Task: estimate the ωB97M-V/SMD//B3LYP-D4 result for the aqueous-phase attack of H2O on the oxide of SiGe (modeled by the Ge(OH)3-OSiH3 cluster) with rupture of the Ge–O bond (1 M etchant, no further explicit water, associative pathway, an alternative to the lowest one found) (remark: this method missed its lab check).
Answer: Gibbs energy barrier at 25 °C (largest rise from the reactants or any minimum reached first) 106.7 kJ/mol

Task: estimate the ωB97M-V/SMD//B3LYP-D4 result for the aqueous cleavage of the Si-O bond of Si(OH)3-OH by OH⁻ with N(CH3)4⁺ (3 extra explicit H2O, [preassociated etchant] = 1 M, associative mechanism) (remark: this method missed its lab check).
Answer: Gibbs energy barrier at 25 °C (largest rise from the reactants or any minimum reached first) 49.7 kJ/mol and log10 of the Eyring rate per bond in s⁻¹ (25 °C, 1 mol/L of preassociated etchant) 4.1

Task: estimate the LC-ωPBE-D3(BJ)/SMD//B3LYP-D4 result for the breaking of the Si-O bond in a cluster model of SiO2, SiF3-OSiH3, on reaction with HF2⁻ in the aqueous phase (6 added explicit waters, c(etchant) = 1 mol/L, associative path instead of the lowest path located) (remark: this method missed its lab check; rough, as a constrained structure stands in for a saddle).
Answer: Gibbs energy barrier at 25 °C (largest rise from the reactants or any minimum reached first) 30.6 kJ/mol

Q: What does ωB97M-V/C-PCM//B3LYP-D4 give for H3PO4-induced In–O bond scission in In(OH)2(H2O)-OSi(OH)3 (a cluster representing indium silicate) in water (pathway with the entering group first bound to the metal, at 1 M etchant with 3 more explicit waters) (remark: this method missed its lab check; the metal has fewer neighbors than in many solids, so may react far more easily than its film; the metal may hold too few waters; ωB97M-V's barriers on metals are below measured ones; forms with a further bridge, which can be much lower, were left out)?
A: The Gibbs energy barrier at 25 °C (largest rise from the reactants or any minimum reached first) is 36.1 kJ/mol and the log10 of the Eyring rate per bond in s⁻¹ (25 °C, 1 mol/L of etchant) is 6.5.

Q: What does r²SCAN-D4/SMD//B3LYP-D4 give for the aqueous cleavage of the Mo-O bond of MoO2(OH)-OMoO2OH (a cluster model of MoO3) by H3PO4 (1 further explicit water, etchant at 1 mol/L, a path on which the metal first binds the new group) (remark: this method missed its lab check; the metal has fewer neighbors than in many solids, so may react far more easily than its film; the metal may hold too few waters; ωB97M-V's barriers on metals are below measured ones; forms with a further bridge, which can be much lower, were left out)?
A: The Gibbs energy barrier at 25 °C (largest rise from the reactants or any minimum reached first) is 28.5 kJ/mol and the log10 of the Eyring rate per bond in s⁻¹ (25 °C, 1 mol/L of etchant) is 7.8.

Task: estimate the DLPNO-CCSD(T)/CBS//B3LYP-D4 plus ωB97M-V/SMD solvation result for the aqueous oxidation of the Si-Si bond of SiH(SiH3)2-SiH3 (a cluster model of silicon) by HO2⁻ (2 further explicit waters, etchant at 1 mol/L, multistep oxidation) (remark: this method missed its lab check).
Answer: Gibbs energy barrier at 25 °C (largest rise from the reactants or any minimum reached first) 47.5 kJ/mol and log10 of the Eyring rate per bond in s⁻¹ (25 °C, 1 mol/L of etchant) 4.5

Task: estimate the ωB97M-V/SMD//B3LYP-D4 result for Si–O bond cleavage in SiF3-OSiH3 (a cluster model of SiO2) by H3PO4 in aqueous solution (1 further explicit water, etchant at 1 mol/L, associative path) (remark: this method missed its lab check).
Answer: Gibbs energy barrier at 25 °C (largest rise from the reactants or any minimum reached first) 54.4 kJ/mol, log10 of the Eyring rate per bond in s⁻¹ (25 °C, 1 mol/L of etchant) 3.3 and log10 of the second-order Eyring rate constant per bond in L mol⁻¹ s⁻¹ (25 °C, dilute limit) 3.3

Q: What does DLPNO-CCSD(T)/CBS//B3LYP-D4 plus ωB97M-V/SMD solvation give for the SiH3-SiH3 silicon cluster model with its Si-Si bond oxidized by H2O2 in aqueous solution (4 extra explicit H2O, [etchant] = 1 M, multistep oxidation pathway) (remark: this method missed its lab check)?
A: The Gibbs energy barrier at 25 °C (largest rise from the reactants or any minimum reached first) is 128.4 kJ/mol and the log10 of the Eyring rate per bond in s⁻¹ (25 °C, 1 mol/L of etchant) is -9.7.